Relaxed structures from a DFT study of these cases:
- interstitial Cl in TiAlN2 (I41/amd)
- a neutral Al vacancy in TiAlN2 (I41/amd); reconstructed, with one Ti atom moved from its own site to a site of Al
- Cl trapped at a vacancy of Al in TiAlN2 (I41/amd)
- a neutral N vacancy in TiAlN2 (I41/amd)
- Cl trapped at a vacancy of N in TiAlN2 (I41/amd)
- a neutral Ti vacancy in TiAlN2 (I41/amd); reconstructed, with one Al atom moved from its own site to a site of Ti
- Cl trapped at a vacancy of Ti in TiAlN2 (I41/amd)
- Cl migration by the interstitial mechanism in TiAlN2 (I41/amd); at rest Cl takes a site of N and pushes that atom out

They can include metastable forms, forms that only their symmetry keeps from distorting, and reference structures, such as a clean host or a free molecule. Many lattices were held, and may come from another functional. Learned potentials proposed many of the starting structures, and made any amorphous part.

A supercell (32 Al, 1 Cl, 64 N and 31 Ti atoms), relaxed in r2SCAN:
128
Lattice="-8.3154 -8.3154 0 8.3154 -8.3154 0 0 8.3154 8.3222" pbc="T T T"
Al 2.036 -14.583 0.007
Ti 0.001 -12.465 0.008
Al -2.083 -10.411 0.003
Al 2.089 -10.389 0.011
Al 6.235 -10.385 0
Ti -0.019 -8.315 0.027
Al -2.083 -6.219 0.003
Al 2.09 -6.241 0.011
Al 6.236 -6.246 0.001
Ti 0.001 -4.164 0.008
Al 2.036 -2.047 0.007
N 2.069 -12.483 0.098
N -2.079 -12.443 0.073
N -6.341 -8.315 0.082
N -2.084 -8.315 0.133
N 2.084 -8.315 0.088
Ti 4.194 -8.315 0.088
N -2.079 -4.187 0.073
N 2.07 -4.146 0.098
Cl -1.016 -0.001 1.614
N -2.083 -10.398 1.974
N 2.083 -10.41 1.983
N -6.229 -6.218 1.99
N -2.083 -6.231 1.974
N 2.083 -6.22 1.983
N 6.204 -6.013 1.989
N -2.113 -2.303 1.988
N 2.086 -2.095 1.991
Al -2.108 -12.423 2.081
Ti 0.006 -10.407 2.069
Al -6.158 -8.315 2.082
Al -2.077 -8.315 2.077
Al 2.077 -8.315 2.084
Ti 4.221 -6.274 2.068
Ti -4.172 -6.234 2.071
Ti 0.007 -6.223 2.069
Ti 8.283 -6.186 2.147
Al -6.216 -4.154 2.084
Al -2.108 -4.207 2.08
Al 2.1 -4.161 2.084
Ti -0.032 -2.127 2.146
Ti 4.144 -2.081 2.071
Ti -4.095 -2.04 2.068
N 0.019 -12.475 2.19
N -4.165 -8.315 2.174
N 0.009 -8.315 2.185
N 4.06 -8.315 2.162
N -4.184 -4.172 2.178
N 0.019 -4.154 2.19
N 4.132 -4.142 2.178
N 0.346 0.003 2.592
N -2.083 -8.315 4.016
Al 0.021 -8.315 4.148
N 2.063 -8.315 4.06
Ti 6.249 -6.253 4.09
N -6.233 -4.152 4.075
N -2.078 -4.167 4.085
N 2.082 -4.163 4.074
N 6.237 -4.147 4.085
Ti -2.066 -2.06 4.087
Al -4.05 0 4.102
N 2.17 0.001 4.13
Ti -2.084 -6.244 4.165
Ti 2.09 -6.243 4.165
N 4.172 -6.241 4.249
Al -4.153 -4.155 4.153
Al -0.001 -4.17 4.175
Al 4.162 -4.159 4.153
Ti -6.226 -2.071 4.166
N -4.143 -2.073 4.248
Ti 2.078 -2.076 4.177
Ti 6.232 -2.07 4.165
N -2.05 0.001 4.219
Al 4.144 0.001 4.153
Ti 2.078 2.077 4.177
Al -0.001 4.171 4.176
N 0.005 -10.392 4.258
N -4.158 -6.227 4.26
N 0.005 -6.238 4.258
N 0.002 -2.109 4.307
N 4.157 -2.087 4.26
N 0.002 2.111 4.308
Al -0.081 0 4.354
Ti -2.13 -8.315 6.119
N 0.002 -8.315 6.124
N -4.158 -4.153 6.138
N 4.157 -4.162 6.138
N -4.15 0 6.131
N 4.153 0 6.146
Al -0.004 -6.216 6.227
N 0 -4.177 6.157
Al -4.142 -2.084 6.233
Al 4.154 -2.08 6.247
Ti -6.152 0 6.164
N 0.014 0 6.221
Ti 2.086 0 6.239
Al -4.143 2.085 6.233
Al 4.154 2.081 6.248
N 0 4.178 6.157
Al -0.004 6.217 6.227
N -2.092 -6.225 6.316
N 2.093 -6.242 6.33
Ti -2.089 -4.17 6.252
Ti 2.089 -4.167 6.252
Ti -6.226 -4.147 6.252
Ti 6.226 -4.145 6.251
N -6.222 -2.072 6.33
N -2.082 -2.079 6.343
Al -0.006 -2.107 6.265
N 6.223 -2.089 6.315
Ti -2.105 0.001 6.332
N -2.082 2.08 6.343
Al -0.006 2.108 6.265
N 2.083 -2.084 6.354
N 2.083 2.085 6.354
Al 0.034 -8.315 8.016
N 6.163 0 8.133
N -0.015 -6.307 8.195
N -4.168 -2.074 8.218
N 0.001 -2.085 8.229
N 4.156 -2.085 8.224
N -4.168 2.075 8.218
N 0.001 2.086 8.229
N 4.157 2.086 8.224
N -0.016 6.308 8.194
Ti 4.149 -4.172 8.315
Ti -4.166 -4.143 8.315
Ti -4.141 0.001 8.313

A supercell (32 Al, 1 Cl, 64 N and 31 Ti atoms), relaxed in r2SCAN:
128
Lattice="-8.3154 -8.3154 0 8.3154 -8.3154 0 0 8.3154 8.3222" pbc="T T T"
Al 2.048 -14.575 0.002
Ti -4.159 -12.467 0
Al -2.085 -10.417 0.003
Al 2.11 -10.387 0.018
Al 6.255 -10.36 0.001
N -6.287 -8.315 0.046
Ti -4.148 -8.324 0.017
Ti -0.005 -8.327 0.01
Al 8.294 -8.292 0.013
Al 6.266 -6.299 0.029
Al 2.092 -6.245 0.004
N -2.078 -4.282 0.01
Al 2.033 -2.053 0.019
N 2.081 -12.469 0.084
N -2.076 -12.448 0.077
N -2.084 -8.323 0.144
N 2.097 -8.318 0.072
Ti 4.215 -8.299 0.085
N 2.07 -4.15 0.085
N -2.083 -2.704 1.908
N -2.079 -10.405 1.972
N 2.09 -10.408 1.992
N -2.081 -6.308 1.982
N -6.228 -6.199 1.984
N 2.068 -6.202 1.981
N 6.24 -6.065 1.995
N 2.062 -2.093 1.993
Al -2.083 -12.45 2.075
Al 2.106 -12.447 2.078
Ti -0.007 -10.401 2.062
Al -6.196 -8.341 2.066
Al -2.075 -8.321 2.082
Al 2.024 -8.34 2.087
Ti -4.212 -6.252 2.07
Ti 0.047 -6.255 2.068
Ti 4.183 -6.267 2.073
Al -2.085 -4.429 2.105
Al 2.053 -4.133 2.076
Ti 4.161 -2.088 2.074
Ti -3.994 -1.973 2.067
Ti -0.18 -1.985 2.096
Cl -2.073 -0.535 2.145
N 0.264 0.072 2.122
Ti -0.022 2.07 2.116
N 0.022 -12.469 2.175
N -4.182 -8.326 2.184
N 0.014 -8.325 2.192
N 3.886 -8.247 2.197
N -4.203 -4.197 2.172
N 0.042 -4.187 2.167
N 4.135 -4.146 2.179
N -2.078 -8.329 4.02
Ti -2.082 -1.994 3.975
N 2.042 -8.31 4.103
Ti 6.236 -6.271 4.079
N -6.235 -4.151 4.076
N -2.079 -4.179 4.124
Al -0.029 -4.159 4.142
N 2.069 -4.151 4.073
N 6.238 -4.156 4.085
Al -4.132 -4.143 4.141
N 2.1 0.006 4.095
Al -0.004 -12.455 4.159
Ti -2.084 -10.378 4.151
Al 0.024 -8.323 4.169
Al 4.166 -8.281 4.156
Ti -2.083 -6.289 4.192
Ti -6.23 -6.223 4.156
Ti 2.071 -6.224 4.168
Al 4.159 -4.161 4.154
Ti -6.234 -2.079 4.179
N -4.156 -2.056 4.243
Ti 2.079 -2.079 4.162
N -0.009 -2.043 4.234
Al 0.001 0.034 4.15
Al 4.122 -0.004 4.158
N 0.01 -10.393 4.261
N -4.16 -6.244 4.261
N -0.002 -6.243 4.262
N 4.153 -6.227 4.262
N 4.143 -2.079 4.26
N 0.003 2.081 4.26
N -2.082 0.092 4.413
Ti -2.098 -8.305 6.138
N -4.16 -4.152 6.138
N -0.001 -4.159 6.138
N 4.156 -4.155 6.143
N 4.159 -0.001 6.149
N -0.001 4.169 6.148
N 0.007 -8.313 6.173
Ti -6.236 -4.145 6.242
Ti 2.072 -4.149 6.239
Al -4.13 -2.078 6.232
Al -0.027 -2.071 6.226
Al 4.167 -2.071 6.249
Ti -6.208 -0.005 6.21
N -4.176 0 6.169
N 0.019 0 6.16
Ti 2.065 -0.006 6.238
Al -4.152 2.079 6.241
Al -0.005 2.071 6.239
Al 4.149 2.077 6.248
Al 0.006 -6.255 6.253
N -2.081 -6.218 6.32
N 2.078 -6.234 6.335
Ti -2.078 -4.183 6.26
N -6.239 -2.075 6.341
N -2.078 -2.081 6.336
N 2.078 -2.077 6.343
N 6.235 -2.094 6.318
Al 8.301 -2.05 6.257
N -2.077 2.074 6.336
N 2.081 2.081 6.343
Ti -2.078 4.166 6.253
Ti -2.071 -0.011 6.353
N 6.295 0.045 8.122
N 0.001 -6.293 8.235
N -4.165 -2.082 8.223
N 0.006 -2.085 8.216
N 4.186 -2.077 8.225
N -4.174 2.069 8.223
N 0.014 2.073 8.221
N 4.164 2.083 8.226
N -0.028 6.314 8.242
Ti 0 -4.129 8.315
Al -2.084 2.06 8.309
Ti -4.147 4.137 8.32
Ti -0.013 4.117 8.314
